Calculated properties

Task: estimate the PBE result for Mg2CdPAs (space group P3m1) (+2.4% biaxial (0001) strain at constant perpendicular cell length).
Answer: softest optical mode frequency at q = 0 (negative if unstable) 98.56 cm-1